Simulation summary

Formula; Space group; Case; Theory; Remark; Result
freestanding (-111)-oriented monoclinic ZrO2 (P21/c) thin film with a thickness of 6 cation layers; -; bare, 1 Sn_Zr per 44 Å² cell, dopants in the surface cation layer; r2SCAN+rVV10; not checked against measurements; "solution energy (taking up rutile SnO2 and giving off monoclinic ZrO2) 0.226 eV per Sn; change on doping in the vacuum-level step (face near the dopants minus far face) 0.06 eV"
a free-standing (001) film of 6 cation layers cut from polar orthorhombic (Pca21) ZrO2; -; polar axis c, 1×2 cell, with 2 × (OH⁻ added on the positive face and H⁺ added on the negative face), doped with 2 Y for Zr and 1 O vacancy per 53 Å² cell, dopants in the outermost cation layer at the polarization's positive face; PBEsol on r2SCAN+rVV10 geometries; "the same calculation in r2SCAN+rVV10 missed its lab check; includes a lasting rearrangement of the host; the doped film is only metastable with the dopants in the middle; includes a rearrangement of a face with the dopants in the middle"; segregation energy from the film's middle (negative if favorable) -0.079 eV per Y
amorphous Ga-Zn oxide (Ga:Zn = 2:1); -; "Ga atom (bonded to 4 O; 2.69 Å from the defect) at interstitial H (charge +1; as a hydroxyl; nearest metals Ga at 2.3 Å, Ga at 2.6 Å, Ga at 2.7 Å, Ga at 3.1 Å and Ga at 3.3 Å)"; r²SCAN; "not checked against measurements; a learned potential made the glass; includes a lasting rearrangement of the glass; without the cell's charged background, about 0.2 eV higher per unit of positive charge; with the core hole its sign may differ"; "initial-state Ga 1s binding-energy shift (relative to its element's mean in the defect-free film) -0.42 eV; initial-state Ga 1s binding-energy shift (relative to the same atom without the defect) 0.08 eV"
(0001)-oriented AlN with three-quarters of a monolayer of fluorine atoms, referenced to the topmost aluminum layer; -; "C atom (bonded to 3 H and C; C-C 1.55 Å) of intact adsorbed ZnEt2, at a coverage of 1.00/nm²"; r2SCAN ΔSCF on r2SCAN+rVV10 geometries; "not checked against measurements; the slab has an unscreened polarization field; at best metastable, as a reacted form is lower; a bond of the surface opens"; "core-level C 1s binding-energy shift (relative to C bonded to 3 H and C in gaseous ZnEt2) 1.07 eV; initial-state part of the C 1s shift (relative to C bonded to 3 H and C in gaseous ZnEt2) 2.61 eV; final-state (screening) part of the C 1s shift (relative to C bonded to 3 H and C in gaseous ZnEt2) -1.54 eV"
4H-silicon carbide; P63mc, no. 186; Ga substitutional on Si paired with a vanadium substitutional on Si, 4H polytype, charge -1, spin 1/2, on the hexagonal site of Si and the quasi-cubic site of Si, about Cs symmetry, nucleus: C with 2 Si at 1.84 Å, 1 V at 1.92 Å and 1 Ga at 2.02 Å, 1.92 Å from the atom with the most spin; r2SCAN on HSE06 geometries; -; net spin on the atom (in its Voronoi cell) -0.025 electrons
bare Mo(110); -; band of the wag of H bonded to Mo and Si (one mode per cell) at the reacting site before the step SiH3* → SiH2* + H* (earlier: SiH4 dissociates at its bond to H), 1.1 nm² cell; GGA-PBEsol; not checked against measurements; infrared intensity (per cell, field normal to the surface) 0.0 km/mol
six-coordinate site of α-AlF3(01-12); -; reaction Al* + 3 F* + 3 CH3COOH(g) → Al vacancy + Al(CH3COO)3(g) + 3 HF(g) at a top Al atom (originally bonded to 6 F), 1.92 nm² surface cell; ωB97M-V//r2SCAN+rVV10; r2SCAN+rVV10 missed its lab check on which materials etch; overall reaction energy per atom removed 5.10 eV
Ru2Al3; I4/mmm, no. 139; Li impurity, chemical-potential range limited by precipitation of the pure elements or by vacancies forming spontaneously, without other compounds as competing phases; r²SCAN; "this method missed its lab check; this route is in doubt"; "equilibrium activation energy of diffusion by Ru vacancies, from its most stable site (Ru-rich) 6.74 eV; equilibrium activation energy of diffusion by Al vacancies, from its most stable site (Ru-rich) 2.98 eV; equilibrium activation energy of diffusion by Ru vacancies, from its most stable site (Al-rich) 3.62 eV; equilibrium activation energy of diffusion by Al vacancies, from its most stable site (Al-rich) 6.24 eV"
the reaction HCN* → CH* + N* on Si-terminated NbSi2(10-12) precovered with 2.0 N per nm²; -; 1.53 nm² cell; RPBE//rev-vdW-DF2; "the surface itself rearranges; the search may have missed a lower arrangement of the layer"; "activation barrier from the adsorbed reactant 0.98 eV; reverse activation barrier from the separately adsorbed products 1.72 eV; energy of the transition state less that on the clean surface, both relative to the gas 0.19 eV"
Si3H8(ads) on C54-TiSi2(111) (Si-term., 15.4 F/nm² preadsorbed); -; surface cell area 1.36 nm²; rev-vdW-DF2; "the surface itself rearranges; the layer rearranges into a lower form than its reference; an adsorbed state may be short-lived; it may split as it lands; the layer has a lower arrangement that the search missed; may include a further rebuilding of the surface"; "net Bader charge on the adsorbate 0.04 e; work function change on adsorption 0.00 eV; highest harmonic wavenumber of the adsorbate 2169 cm-1"
amorphous In-Zn oxide (In:Zn = 2:1); -; O atom (neighbours Zn at 1.98 Å (which has 4 O), In at 2.11 Å (5 O), Zn at 2.14 Å (4 O), In at 2.19 Å (5 O)), defect-free, quenched sample 8, 1 eV broadening, energy scale calibrated to ZnO's measured peak; r2SCAN with a full core hole; "such values missed their lab check; a learned potential made the glass"; "onset of the O K-edge absorption (where the cross-section reaches 0.25 Mb) 531.57 eV; centroid of the O K-edge absorption (over 528 to 548 eV) 538.02 eV; peak energy of the O K-edge absorption (1st of 4 peaks) 533.3 eV; peak energy of the O K-edge absorption (2nd of 4 peaks) 536.8 eV; peak energy of the O K-edge absorption (3rd of 4 peaks) 540.1 eV; peak energy of the O K-edge absorption (4th of 4 peaks) 546.0 eV"
NH2/NH-terminated β-Si3N4(10-10) (4.5 NH2/nm², 4.5 NH/nm²); -; etch step (*N)3SiF + HF(g) → (*N)2SiF2 + *NH (HF breaking the Si-N back bond), 1.32 nm² surface cell; HSE06-D3(BJ)//r2SCAN+rVV10 with a CCSD(T) cluster correction; "r2SCAN+rVV10 missed its lab check on barriers; a higher saddle may lie on the way"; "activation barrier (from the adsorbed state) 2.13 eV; transition-state energy (relative to the separated reactants) 1.25 eV; reverse barrier 1.56 eV"
GaF3(01-12) with one added GaF3 unit; -; reaction Ga(OCH3)2* + F* + CH3OH(g) → Ga(OCH3)3* + HF(g) at the added Ga atom (originally bonded to 6 F), 2.01 nm² surface cell; rev-vdW-DF2//r2SCAN+rVV10; not checked against measurements; reaction energy of the ligand's uptake -0.15 eV
hydroxylated α-Al2O3(0001) surface with 15.3 bridging OH groups per nm²; -; "band of the O-H stretch of hydrogen-bonded OH bonded to two Al and Hf (the lower in wavenumber of 2 such; one mode per cell) at the reacting site after the step O-H* + Hf(OMe)4 → O-Hf(OMe)3* + MeOH, cell area 1.4 nm²"; GGA-PBEsol; "such values missed their lab check in r2SCAN+rVV10; the product may have lower forms"; harmonic wavenumber 3449 cm-1
adsorbate-free Cu(111); -; N atom (bonded to 2 C and Si, and to Cu of the surface) of intact adsorbed SiH3(NMe2), at a coverage of 1.14/nm²; r2SCAN ΔSCF on r2SCAN+rVV10 geometries; its lab check passed, but had no case like this; core-level N 1s binding energy (from the Fermi level, calibrated to one measured line) 398.94 eV
dissociation of Ta(CH3)(NH)Cl* into Ta(CH3)(NH)* and Cl* on N-terminated ε-TaN(10-11); -; -; rev-vdW-DF2; "this method missed its lab check; an earlier saddle may be higher"; activation barrier from the adsorbed reactant 0.87 eV